Relaxed structures from a DFT study of the aqueous cleavage of the Zn-Te bond of Zn(OH)(H2O)2-TeH (a cluster model of ZnTe) by water; 3 further explicit waters, hydrolysis

They can include metastable forms and fragments. Learned potentials proposed many of the starting structures.

The reactants' complex (14 H, 7 O, 1 Te and 1 Zn atoms, singlet), relaxed in B3LYP-D4 in a continuum of water:
23
pbc="F F F"
O -0.161 0.726 1.512
Zn -1.705 -0.075 0.637
O -1.748 0.902 -1.2
O -1.048 -1.872 -0.218
Te -4.01 -0.359 1.782
O 0.741 0.977 -2.085
O 1.138 2.565 0.109
O 1.477 -1.483 -0.995
O 2.055 -0.708 1.495
H -0.392 1.028 2.402
H -2.349 0.491 -1.84
H -0.836 0.911 -1.627
H -1.087 -2.625 0.393
H -0.104 -1.825 -0.541
H -4.64 -1.189 0.48
H 1.083 0.097 -1.808
H 1.022 1.589 -1.36
H 2.033 2.609 0.477
H 0.646 1.909 0.69
H 1.845 -1.243 -0.099
H 2.037 -2.191 -1.348
H 2.787 -0.081 1.586
H 1.218 -0.151 1.559

The products' complex (14 H, 7 O, 1 Te and 1 Zn atoms, singlet), relaxed in B3LYP-D4 in a continuum of water:
23
pbc="F F F"
O 0.297 -1.415 1.852
Zn -0.901 -0.305 0.879
O -2.832 0.096 1.402
O -1.294 -0.855 -1.033
Te -3.46 1.918 -1.516
O -0.13 1.574 0.749
O 2.413 1.396 0.075
O 2.35 -1.315 0.228
O 1.078 -1.187 -2.185
H -0.063 -2.307 1.968
H -2.942 0.599 2.226
H -3.203 0.673 0.677
H -0.45 -0.962 -1.563
H -1.829 -0.136 -1.448
H -2.263 3.015 -1.119
H 0.84 1.581 0.481
H -0.609 2.109 0.092
H 3.006 1.784 0.737
H 2.53 0.415 0.157
H 3.085 -1.888 0.491
H 1.608 -1.45 0.904
H 1.619 -1.326 -1.368
H 1.151 -2.013 -2.687

The products' complex (14 H, 7 O, 1 Te and 1 Zn atoms, singlet), relaxed in B3LYP-D4 in a continuum of water:
23
pbc="F F F"
O -0.01 -2.026 0.852
Zn 0.179 0.08 0.315
O 0.604 0.476 2.424
O -0.566 -0.366 -1.711
Te -3.259 2.335 -1.669
O 2.11 -0.007 -0.107
O -0.058 2.218 -0.085
O -1.902 0.216 0.852
O 2.558 -2.533 0.233
H 0.892 -2.41 0.679
H 1.348 1.089 2.537
H -0.14 0.894 2.886
H 0.11 -0.228 -2.393
H -1.277 0.269 -1.925
H -2.946 1.378 -3.003
H 2.275 0.277 -1.017
H -0.615 -2.502 0.263
H 0.661 2.555 -0.643
H -0.884 2.375 -0.605
H -2.402 0.735 0.174
H -2.338 -0.651 0.882
H 2.501 -1.527 0.073
H 3.158 -2.647 0.985

A reactant or product on its own (6 H, 3 O, 1 Te and 1 Zn atoms, singlet), relaxed in B3LYP-D4 in a continuum of water:
11
pbc="F F F"
O 1.523 -1.082 1.317
Zn -0.017 -0.38 0.433
O 0.58 -0.752 -1.582
O 0.37 1.694 0.1
Te -2.547 -0.658 0.869
H 1.304 -1.358 2.218
H -0.081 -0.477 -2.239
H 0.741 -1.693 -1.764
H 1.275 1.964 0.331
H -0.212 2.276 0.617
H -2.938 0.465 -0.301
